DFT results

Compound  Space group  Case  Functional  l = 1 component of the spin population in the atom's PAW sphere [electrons]
quartz (SiO₂)  P3₂21, no. 154  N–Al defect pair (N_O–Al_Si), charge +1, spin 1/2, about C1 symmetry, nucleus: O with 1 Si at 1.59 Å and 1 Al at 1.69 Å, 2.61 Å from the atom with the most spin  HSE06  0.009